Computed values

Crystal; Space group; Functional; Result
SrPt₂ZnIn; #119; DFT (r2SCAN); "minimum Pt–Pt interatomic distance 2.64 Å; minimum Pt–In interatomic distance 2.67 Å; minimum Pt–Zn interatomic distance 2.67 Å; minimum Sr–Pt interatomic distance 3.30 Å"
TlGdOSe; #129; r2SCAN+rVV10; "minimum Gd–O interatomic distance 2.25 Å; minimum Tl–Se interatomic distance 3.20 Å"
ZrTiMn₂; #123; DFT (r2SCAN); "minimum Ti–Mn interatomic distance 2.68 Å; minimum Zr–Mn interatomic distance 2.93 Å"
MgSnBr4; P2/m; r2SCAN+rVV10; "minimum Mg–Br interatomic distance 2.70 Å; minimum Sn–Br interatomic distance 2.97 Å"
Y3AuN; Pm-3m; DFT (r2SCAN); "minimum Y–N interatomic distance 2.37 Å; minimum Y–Au interatomic distance 3.35 Å"
HfMnGe; #139; DFT (r2SCAN); "minimum Mn–Ge interatomic distance 2.62 Å; minimum Hf–Ge interatomic distance 2.75 Å"
SrPd₂In; #59; DFT (r2SCAN); "minimum Pd–In interatomic distance 2.70 Å; minimum Sr–Pd interatomic distance 3.13 Å"
Na₂AgSrF₈; #2; DFT (r2SCAN); "minimum Ag–F interatomic distance 1.92 Å; minimum Na–F interatomic distance 2.28 Å; minimum Sr–F interatomic distance 2.41 Å"
C₂₀H₁₆N₂; #4; r2SCAN+rVV10; "minimum C–H interatomic distance 1.08 Å; minimum C–C interatomic distance 1.36 Å; minimum C–N interatomic distance 1.37 Å"
CaFe₂(PO₄)₂(OH); #55; r2SCAN+U; "minimum H–O interatomic distance 0.98 Å; minimum P–O interatomic distance 1.50 Å; minimum Fe–O interatomic distance 1.93 Å; minimum Ca–O interatomic distance 2.33 Å"
C₁₁H₂₃N₃OS₂; #2; r2SCAN+rVV10; "minimum H–O interatomic distance 0.98 Å; minimum H–N interatomic distance 1.05 Å; minimum C–H interatomic distance 1.09 Å; minimum C–N interatomic distance 1.35 Å; minimum C–S interatomic distance 1.70 Å"
Ca₄Y₃ScTe₈; #166; r2SCAN+rVV10; "minimum Sc–Te interatomic distance 3.02 Å; minimum Y–Te interatomic distance 3.08 Å; minimum Ca–Te interatomic distance 3.11 Å"
Mn3Co20B6; Fm-3m; DFT (r2SCAN); "minimum Co–B interatomic distance 2.07 Å; minimum Mn–Co interatomic distance 2.41 Å"
Nb₃SeICl₆; #156; r2SCAN+rVV10; "minimum Nb–Cl interatomic distance 2.41 Å; minimum Nb–Se interatomic distance 2.53 Å; minimum Nb–I interatomic distance 2.96 Å"
BeF2; P6222; DFT (r2SCAN); minimum Be–F interatomic distance 1.54 Å
NaLiPuCl₅; #15; r2SCAN+U; "minimum Li–Cl interatomic distance 2.35 Å; minimum Pu–Cl interatomic distance 2.71 Å; minimum Na–Cl interatomic distance 2.79 Å"